Simulation summary

* hexagonal In₄ScLa in P6/mmm: SevenNet-0 (machine-learned potential) mean atomic volume 26 Å³/atom
* AgSbSe3 in Cmcm: MACE-MPA-0 (machine-learned potential) mean atomic volume 25 Å³/atom